Computed values

According to PBEsol ΔSCF on r2SCAN+rVV10 geometries, a surface Cu atom (bonded to 9 Cu, and to Ge of the adsorbate; level with the adsorbate-free surface's top heavy atom; one of 2 alike) beside reacted GeH4 (split into GeH3 (on Cu) and H (on Cu)) on pristine Cu(111) (coverage 1.14 per nm²) (remark: its lab check passed, but had no case like this; other products may be lower) has a Cu 2p3/2 core-level binding energy relative to EF (calibrated against one experimental peak) of 932.71 eV and a Cu 2p3/2 CLS relative to the substrate component of -0.10 eV.